DFT results

## amorphous indium-zinc oxide (1:5 In:Zn), O atom (bonded to 1 In and 3 Zn; 2.97 Å from the defect) at interstitial H (charge +1; as a hydroxyl; nearest metals Zn at 2.3 Å, Zn at 2.4 Å, Zn at 2.4 Å, Zn at 2.5 Å and Zn at 2.9 Å)
HSE06 on r²SCAN geometries results
remark: such values missed their lab check; a learned potential made the glass; includes a lasting rearrangement of the glass
quadrupole coupling C_Q of ¹⁷O: 2.60 MHz

## amorphous oxide with a metal composition of In:Ga:Zn = 1:3:2, O atom (bonded to 1 Ga and 2 Zn; 3.04 Å from the defect) at an O vacancy holding one H (charge -1; as H on metal; the missing O was bonded to 3 Ga; nearest metals Ga at 1.4 Å, In at 2.1 Å, Zn at 2.4 Å, Ga at 3.3 Å and Ga at 3.4 Å)
HSE06 on r²SCAN geometries results
remark: such values missed their lab check; a learned potential made the glass; metals trap two of the electrons, and in HSE06 such forms are almost never as stable as charge +1
quadrupole coupling C_Q of ¹⁷O: 5.40 MHz

## amorphous phase of InGaZnO$_4$ (270 K/ps quench), O atom (bonded to 2 Ga and 1 Zn; to 1 In, 2 Ga and 1 Zn without the defect; 2.64 Å from the defect) at interstitial H (charge -1; as a hydroxyl; nearest metals Ga at 2.5 Å, Ga at 2.6 Å, Zn at 2.6 Å, In at 2.7 Å and Ga at 2.8 Å)
r²SCAN results
remark: such values missed their lab check; a learned potential made the glass; it may ionize in a larger cell; metals trap two of the electrons, and in HSE06 such forms are almost never as stable as charge +1; includes a lasting rearrangement of the glass
quadrupole coupling C_Q of ¹⁷O: 3.21 MHz
field-gradient asymmetry η: 0.54

## amorphous In-Ga oxide (In:Ga = 1:5), O atom (neighbours Ga at 1.91 Å (which has 5 O), In at 2.12 Å (6 O), In at 2.13 Å (5 O); 2.78 Å from the defect) at an O vacancy (charge 0; the missing O was bonded to 1 In and 2 Ga; nearest metals In at 1.5 Å, Ga at 1.8 Å, Ga at 2.5 Å, Ga at 3.4 Å and Ga at 3.7 Å)
r²SCAN results
remark: such values missed their lab check; a learned potential made the glass
quadrupole coupling C_Q of ¹⁷O: 3.07 MHz
field-gradient asymmetry η: 0.78

## amorphous oxide with a metal composition of In:Ga:Zn = 4:1:1, O atom (bonded to 3 In and 1 Ga; 3.68 Å from the defect) at an O vacancy holding two H (charge 0; as two H on metals; the missing O was bonded to 2 In, 1 Ga and 1 Zn; nearest metals Ga at 2.0 Å, In at 2.4 Å, Zn at 2.4 Å, In at 2.5 Å and In at 3.2 Å)
HSE06 on r²SCAN geometries results
remark: such values missed their lab check; a learned potential made the glass
quadrupole coupling C_Q of ¹⁷O: 4.21 MHz

## amorphous oxide with a metal composition of In:Ga:Zn = 2:1:1, O atom (bonded to 2 In and 1 Ga; 3.79 Å from the defect) at an O vacancy holding one H (charge +1; as H on metal; the missing O was bonded to 4 In; nearest metals In at 2.0 Å, In at 2.3 Å, In at 2.5 Å, In at 2.7 Å and In at 3.6 Å)
HSE06 on r²SCAN geometries results
remark: such values missed their lab check; a learned potential made the glass
quadrupole coupling C_Q of ¹⁷O: 3.85 MHz

## a-In$_2$O$_3$, O atom (bonded to 3 In; 1.71 Å from the defect) at interstitial H (charge +1; as a hydroxyl; nearest metals In at 2.4 Å, In at 2.4 Å, In at 2.8 Å, In at 2.9 Å and In at 3.3 Å)
LAK on r²SCAN geometries results
remark: such values missed their lab check; a learned potential made the glass
quadrupole coupling C_Q of ¹⁷O: 3.63 MHz

## amorphous In-Ga-Zn oxide (In:Ga:Zn = 2:1:2), O atom (of a hydroxyl; neighbours Zn at 1.90 Å (which has 4 O), In at 2.10 Å (6 O); H at 1.011 Å; 1.01 Å from the defect) at interstitial H (charge -1; as a hydroxyl; nearest metals Zn at 2.3 Å, Zn at 2.4 Å, In at 2.5 Å, In at 2.7 Å and In at 3.3 Å)
LAK on r²SCAN geometries results
remark: such values missed their lab check; a learned potential made the glass; metals trap two of the electrons, and in HSE06 such forms are almost never as stable as charge +1; includes a lasting rearrangement of the glass
quadrupole coupling C_Q of ¹⁷O: 3.89 MHz
field-gradient asymmetry η: 0.68

## amorphous oxide with a metal composition of In:Ga:Zn = 1:3:6, O atom (bonded to 2 In, 1 Ga and 1 Zn at 1.89 to 2.48 Å), defect-free, quenched sample 4
HSE06 on r²SCAN geometries results
remark: such values missed their lab check; a learned potential made the glass
quadrupole coupling C_Q of ¹⁷O: -2.40 MHz

## amorphous oxide with a metal composition of In:Ga:Zn = 4:2:3, O atom (bonded to 3 In and 1 Zn at 1.96 to 2.22 Å), defect-free, quenched sample 6
r²SCAN with semicore states results
remark: such values missed their lab check; a learned potential made the glass
quadrupole coupling C_Q of ¹⁷O: 2.14 MHz

## amorphous oxide with a metal composition of In:Ga:Zn = 3:1:2, O atom (bonded to 2 In and 1 Zn; 3.07 Å from the defect) at an O vacancy (charge 0; the missing O was bonded to 1 In and 3 Zn; nearest metals In at 1.7 Å, Zn at 2.0 Å, Zn at 2.3 Å, Zn at 2.5 Å and Zn at 3.4 Å)
r²SCAN results
remark: such values missed their lab check; a learned potential made the glass; it may ionize in a larger cell
quadrupole coupling C_Q of ¹⁷O: 5.20 MHz
field-gradient asymmetry η: 0.49

## a-Ga$_2$O$_3$, O atom (bonded to 3 Ga; 3.12 Å from the defect) at an O vacancy holding one H (charge +1; as H on metal; the missing O was bonded to 3 Ga; nearest metals Ga at 1.8 Å, Ga at 2.0 Å, Ga at 2.9 Å, Ga at 3.0 Å and Ga at 3.4 Å)
HSE06 on r²SCAN geometries results
remark: such values missed their lab check; a learned potential made the glass
quadrupole coupling C_Q of ¹⁷O: 6.41 MHz

## amorphous oxide with a metal composition of In:Ga:Zn = 2:3:1, O atom (bonded to 1 In, 1 Ga and 1 Zn at 1.80 to 2.13 Å), defect-free, quenched sample 1
r²SCAN with semicore states results
remark: such values missed their lab check; a learned potential made the glass
quadrupole coupling C_Q of ¹⁷O: -5.09 MHz

## amorphous oxide with a metal composition of In:Ga:Zn = 3:1:1, O atom (bonded to 2 In and 1 Zn at 1.92 to 2.10 Å), defect-free, quenched sample 4
r²SCAN with semicore states results
remark: such values missed their lab check; a learned potential made the glass
quadrupole coupling C_Q of ¹⁷O: 4.40 MHz

## amorphous Ga-Zn oxide (Ga:Zn = 1:1), O atom (bonded to 1 Ga and 3 Zn at 1.86 to 2.11 Å), defect-free, quenched sample 2
r²SCAN results
remark: such values missed their lab check; a learned potential made the glass
quadrupole coupling C_Q of ¹⁷O: 2.89 MHz
field-gradient asymmetry η: 0.72

## amorphous Ga-Zn oxide (Ga:Zn = 1:2), O atom (bonded to 1 Ga and 3 Zn; 3.45 Å from the defect) at interstitial H (charge -1; as a hydroxyl; nearest metals Zn at 2.5 Å, Zn at 2.7 Å, Zn at 2.8 Å, Ga at 2.9 Å and Ga at 3.0 Å)
r²SCAN results
remark: such values missed their lab check; a learned potential made the glass; it may ionize in a larger cell; metals trap two of the electrons, and in HSE06 such forms are almost never as stable as charge +1
quadrupole coupling C_Q of ¹⁷O: -2.43 MHz
field-gradient asymmetry η: 0.88

## amorphous indium-zinc oxide (2:1 In:Zn), O atom (bonded to 2 In and 2 Zn at 2.05 to 2.26 Å), defect-free, quenched sample 2
HSE06 on r²SCAN geometries results
remark: such values missed their lab check; a learned potential made the glass
quadrupole coupling C_Q of ¹⁷O: -2.91 MHz

## amorphous indium-zinc oxide (1:3 In:Zn), O atom (bonded to 4 Zn; 3.92 Å from the defect) at interstitial H (charge +1; as a hydroxyl; nearest metals Zn at 2.3 Å, Zn at 2.3 Å, Zn at 2.5 Å, Zn at 2.5 Å and In at 2.6 Å)
r²SCAN results
remark: such values missed their lab check; a learned potential made the glass
quadrupole coupling C_Q of ¹⁷O: 4.02 MHz
field-gradient asymmetry η: 0.31

## amorphous oxide with a metal composition of In:Ga:Zn = 5:1:6, O atom (bonded to 2 In and 2 Zn; 3.08 Å from the defect) at interstitial H (charge +1; as a hydroxyl; nearest metals Zn at 2.4 Å, Zn at 2.6 Å, In at 2.7 Å, In at 2.9 Å and Zn at 3.0 Å)
HSE06 on r²SCAN geometries results
remark: such values missed their lab check; a learned potential made the glass
quadrupole coupling C_Q of ¹⁷O: -0.37 MHz

## amorphous indium-zinc oxide (1:1 In:Zn), O atom (of a hydroxyl; neighbours In at 2.14 Å (which has 6 O), In at 2.19 Å (6 O), In at 2.39 Å (6 O); H at 0.989 Å; 0.99 Å from the defect) at an O vacancy holding two H (charge +2; as one H on metal and a hydroxyl; the missing O was bonded to 4 In; nearest metals In at 2.0 Å, In at 2.1 Å, In at 2.4 Å, In at 2.6 Å and In at 3.5 Å)
LAK on r²SCAN geometries results
remark: such values missed their lab check; a learned potential made the glass
quadrupole coupling C_Q of ¹⁷O: -5.02 MHz
field-gradient asymmetry η: 0.57